First-principles data

[PBEsol] H–Si(100)(2×1) with one Si–H bond per dimer atom, band of the Si-B stretch of B bonded to two Cl and Si (mixed with the symmetric B-Cl stretch of Cl bonded to B; one mode per cell) at the reacting site after the step Si-H* + BCl3 → Si-BCl2* + HCl, lateral cell size 1.2 nm² (remark: not checked against measurements; the product may have lower forms; rough, from few k-points): IR intensity per cell summed over both in-plane directions = 140 km/mol
[PBEsol] alpha-cristobalite SiO2 (101) surface carrying 4.9 × 10¹⁴ single silanols/cm², band of the Hf-N stretch of N bonded to two C and Hf (mixed with the rock of CH3 bonded to N; one mode per cell) at the reacting site after the step O-H* + HfCp(NMe2)3 → O-Hf(C5H5)(NMe2)2* + HNMe2, lateral cell size 1.6 nm² (remark: not checked against measurements; the product may have lower forms): out-of-plane IR intensity per cell = 0.6 km/mol